LaZrTi (space group P4/nmm)
functional: DFT-r2SCAN
calculated band gap: 0.00 eV